Simulation summary

N_O in a-InGaZnO4 (cooling rate 3 K/ps), oxygen position formerly bound to one gallium (1.85 Å) and three zinc atoms (2.03, 2.07, 2.09 Å) by HISS (remark: a learned potential made the glass; not checked against measurements, and a related check on crystals missed; one site in one model) → energy change on filling the oxygen vacancy from ½N2 (charge 0 before and -1 after, Fermi level at the conduction band edge, negative if favourable) -1.16 eV, energy change on filling the oxygen vacancy from ½N2 (charge +2 before and -1 after, Fermi level at the conduction band edge, negative if favourable) -1.44 eV